Computed values

1. cubic boron arsenide [No. 216], C in an interstitial position: DFT-HSE06 shortest C–B bond length, q = +1 1.42 Å, shortest C–B bond length, q = 0 1.52 Å
2. BN [F-43m], C on N's site: DFT-r2SCAN shortest C–B bond length, q = 0 1.56 Å, Δr(C) from the lattice site, q = 0 0.08 Å